First-principles data

## reaction Al(EtCp)Cl2* → AlCl2* + (EtCp)* on Al/Ru-terminated RuAl(110)
harmonic transition-state theory on rev-vdW-DF2 results
remark: this method missed its lab check on barriers; an adsorbate's ring lies on the surface, and has nearly left its metal
log10 of the forward rate coefficient in s⁻¹ at 200 °C: 9.7
log10 of the forward rate coefficient in s⁻¹ at 300 °C: 10.4
log10 of the forward rate coefficient in s⁻¹ at 400 °C: 10.9

## CH3CH2CH2N(CH3)CH3* → CH3CHCH2N(CH3)CH3* + H* on Al/Cu-terminated θ-CuAl2(101)
harmonic transition-state theory on r²SCAN+rVV10//rev-vdW-DF2 results
remark: the same calculation in rev-vdW-DF2 missed its lab check on barriers
log10 of the forward rate coefficient in s⁻¹ at 200 °C: -1.7
log10 of the forward rate coefficient in s⁻¹ at 300 °C: 0.7
log10 of the forward rate coefficient in s⁻¹ at 400 °C: 2.5
log₁₀(k_−1/s⁻¹), reverse step, per site with θ = 1 for each reacting adsorbate, T = 300 °C: 3.8
log10 γ at 300 °C, γ = reaction probability per gas-surface collision: -5.5

## the reaction SiH3CH3* → CH3* + SiH3* on Ni/Si-terminated NiSi(111) precovered with 5.2 CH3 per nm², 1.16 nm² cell
harmonic transition-state theory on r²SCAN+rVV10//rev-vdW-DF2 results
remark: the same calculation in rev-vdW-DF2 missed its lab check on clean surfaces' barriers; the barrier may be too high, as the path starts above the reactants' lowest state; the layer rearranges into a higher form than its reference, and a lower one may exist
log10 of the forward rate coefficient in s⁻¹ at 200 °C: -6.4
log10 of the forward rate coefficient in s⁻¹ at 300 °C: -3.6
log10 of the forward rate coefficient in s⁻¹ at 400 °C: -1.7
log₁₀(k_−1/s⁻¹), reverse step, per site with θ = 1 for each reacting adsorbate, T = 300 °C: 0.3
log10 of the reactive uptake coefficient at 300 °C, excluding site blocking by the layer: -16.2

## elementary step C2H2* → 2 CH* on a CoAl(110) slab exposing both Al and Co and precovered with 4.4 AlCl/nm², 0.91 nm² cell
harmonic transition-state theory on rev-vdW-DF2 results
remark: this method missed its lab check on clean surfaces' barriers; the barrier may be too high, as the path starts above the reactants' lowest state
log10 of the forward rate coefficient in s⁻¹ at 200 °C: -5.3
log10 of the forward rate coefficient in s⁻¹ at 300 °C: -2.0
log10 of the forward rate coefficient in s⁻¹ at 400 °C: 0.2
log₁₀(k_−1/s⁻¹), reverse step, per site with θ = 1 for each reacting adsorbate, T = 300 °C: 0.7

## reaction Ru(cyclo[CCHCHCHCHCH])(chd)* → Ru(chd)* + cyclo[CCHCHCHCHCH]* on Ru(0001) precovered with 7.5 CO per nm², 1.59 nm² cell, chd: 1,3-cyclohexadiene
harmonic transition-state theory on optB88-vdW//rev-vdW-DF2 results
remark: the same calculation in rev-vdW-DF2 missed its lab check on clean surfaces' barriers; an adsorbate's ring lies on the surface, and has nearly left its metal
log10 of the forward rate coefficient in s⁻¹ at 200 °C: 6.0
log10 of the forward rate coefficient in s⁻¹ at 300 °C: 7.2
log10 of the forward rate coefficient in s⁻¹ at 400 °C: 8.0

## H2O2(ads) → OOH(ads) + H(ads) on Rh(111) at a PF3 precoverage of 3.0 nm⁻², 1.01 nm² cell
harmonic transition-state theory on RPBE//rev-vdW-DF2 results
remark: only an estimate, as no saddle converged; further bonds break past the saddle
log10 of the forward rate coefficient in s⁻¹ at 200 °C: 6.0
log10 of the forward rate coefficient in s⁻¹ at 300 °C: 7.0
log10 of the forward rate coefficient in s⁻¹ at 400 °C: 7.7

## reaction Mo(CH3C(O)CC(CH3)O)(acac)* → Mo(acac)* + CH3C(O)CC(CH3)O* on Mo(110) precovered with 11.4 O per nm², 1.75 nm² cell, acac: acetylacetonate
harmonic transition-state theory on RPBE//rev-vdW-DF2 results
remark: the layer rearranges into a higher form than its reference, and a lower one may exist; an adsorbed state may be short-lived; the layer has a lower arrangement that the search missed; the barrier may be too low, as DFT didn't follow the whole path
log10 of the forward rate coefficient in s⁻¹ at 200 °C: 0.4
log10 of the forward rate coefficient in s⁻¹ at 300 °C: 2.6
log10 of the forward rate coefficient in s⁻¹ at 400 °C: 4.2

## the reaction O3* → O2* + O* on Ir(211) precovered with 1.8 CH2CHCH2 per nm², 1.09 nm² cell
harmonic transition-state theory on rev-vdW-DF2 results
remark: this method missed its lab check on clean surfaces' barriers; a stray imaginary mode, so a lower structure may lie near; an adsorbed state may be short-lived; it may split as it lands; no saddle, as the path falls straight to the products
log10 of the forward rate coefficient in s⁻¹ at 200 °C: 12.2
log10 of the forward rate coefficient in s⁻¹ at 300 °C: 12.2
log10 of the forward rate coefficient in s⁻¹ at 400 °C: 12.2

## reaction SiH3Cl* → SiH3* + Cl* on Si-terminated PtSi(011) (axes b < a < c) precovered with 3.8 CH3 per nm², 1.58 nm² cell
harmonic transition-state theory on r²SCAN+rVV10//rev-vdW-DF2 results
remark: the same calculation in rev-vdW-DF2 missed its lab check on clean surfaces' barriers
log10 of the forward rate coefficient in s⁻¹ at 200 °C: 6.6
log10 of the forward rate coefficient in s⁻¹ at 300 °C: 7.5
log10 of the forward rate coefficient in s⁻¹ at 400 °C: 8.1
log₁₀(k_−1/s⁻¹), reverse step, per site with θ = 1 for each reacting adsorbate, T = 300 °C: -6.2
log10 of the reactive uptake coefficient at 300 °C, excluding site blocking by the layer: -4.4

## reaction Co(iPr-amd)2* → Co(iPr-amd)* + iPr-amd* on Si-terminated CoSi2(111) precovered with 4.0 I per nm², 1.49 nm² cell, iPr-amd: N,N'-diisopropylacetamidinate
harmonic transition-state theory on RPBE//rev-vdW-DF2 results
remark: a lower path may have been missed; may be too fast, as any rise to the separated fragments isn't counted; may be bound too weakly, as this method favours another spin; the reactant is unbound in this method, so this means little
log10 of the forward rate coefficient in s⁻¹ at 200 °C: -21.0
log10 of the forward rate coefficient in s⁻¹ at 300 °C: -15.5
log10 of the forward rate coefficient in s⁻¹ at 400 °C: -11.6

## loss of SiH3 from adsorbed SiH3CH3, giving CH3* and SiH3*, on Si-terminated NbSi2(10-12) already carrying 3.9 N(CH3)2 per nm², 1.53 nm² cell
harmonic transition-state theory on optB88-vdW//rev-vdW-DF2 results
remark: the same calculation in rev-vdW-DF2 missed its lab check on clean surfaces' barriers; an adsorbed state may be short-lived; the surface itself rearranges; the layer rearranges into a higher form than its reference, and a lower one may exist
log10 of the forward rate coefficient in s⁻¹ at 200 °C: -14.5
log10 of the forward rate coefficient in s⁻¹ at 300 °C: -10.3
log10 of the forward rate coefficient in s⁻¹ at 400 °C: -7.3

## reaction Cu(hfac)(vtms)* → Cu(CF3C(O)CC(CF3)O)(vtms)* + H* on Al/Cu-terminated η2-CuAl(001) (axes b < c < a), hfac: hexafluoroacetylacetonate, vtms: vinyltrimethylsilane, SiC5H12
harmonic transition-state theory on optB88-vdW//rev-vdW-DF2 results
remark: the same calculation in rev-vdW-DF2 missed its lab check on barriers; the barrier may be too low, as DFT didn't follow the whole path; a much lower path may exist; it probably has a faster way to split
log10 of the forward rate coefficient in s⁻¹ at 200 °C: -6.3
log10 of the forward rate coefficient in s⁻¹ at 300 °C: -2.9
log10 of the forward rate coefficient in s⁻¹ at 400 °C: -0.4
log₁₀(k_−1/s⁻¹), reverse step, per site with θ = 1 for each reacting adsorbate, T = 300 °C: 5.0
log10 γ at 300 °C, γ = reaction probability per gas-surface collision: 0.0